formula; symmetry; case; theory; result
In3Se4; #166; -; rVV10; volume 26.5 Å³ per atom
FeAl6; #63; antimony on the iron site (Sb_Fe), 1 of 4 replaced; MACE-MPA-0 (machine-learned potential); substitution energy 3.90 eV